{"compound": "interstitial O near the interface of amorphous Al2O3 on amorphous InGa3Zn2O8", "system": "1.2 Å into the amorphous Al2O3 from interface 2, bonded to 1 Ga + 1 O + 1 Zn at charge +2, bonded to 2 Al + 1 Zn at charge -2", "method": "HISS", "remark": "one site in one model; the glass itself may hold the carrier; not converged with the cell's size; its depth differs with its charge; the same calculation in HSE06 missed its lab check", "thermodynamic charge-state transition energy (+1/0) measured from the valence band top of amorphous InGa3Zn2O8 [eV]": 0.89}